compound  symmetry  functional  width of the hyperbolic region [eV]  interband ε2 averaged over 800–2500 nm
Mg2Rh3P  R-3m  DFT (r2SCAN)  0.00  33
Ca5Mg3 intermetallic  Cmmm, no. 65  DFT (r2SCAN)  0.00  31